InGaAsSb [R3m] by PBE => a 4.385 angstrom, length of lattice vector c 21.68 angstrom
Hg2AsI [R3m] by LDA => D(E) averaged from about 0.2 eV below to about 0.2 eV above EF 0.097 states/eV per atom
MgZnO2 [P3m1], (11-20) surface, 8.2 Å film by PBEsol => calculated Eg 1.95 eV [measured: Mg0.5Zn0.5O (alloy): band gap = 4.5 eV (film)]
Al5P2As3 [Cm] by PBE (remark: doubtful: it includes the strain energy of another functional's geometry) => ΔHf -0.56 eV per atom
TlI [Cmcm], sheet, 2 layers by rev-vdW-DF2 => CBM depth below vacuum 2.99 eV [measured: TlI (Cmcm): electron affinity = 3 eV (p-type)]
WMoTe4, chlorine atom occupying a tellurium lattice site (site 2 of 4) in a sheet, 1 in 24 by PBE => a 3.483 angstrom, lattice parameter b 6.331 angstrom, thickness excluding van der Waals radii 4.215 angstrom, average bond length at the dopant site (3 nearest neighbors) 2.482 angstrom, per-atom area change ΔA/A0 -0.320 %
orthorhombic tungsten(IV) telluride by PBE+D3(BJ) => volume per atom 24.7 Å³/atom
W2Mo2S5Se3 [P3m1] by r2SCAN+D3(BJ) => a 3.215 angstrom, length of lattice vector c 25.26 angstrom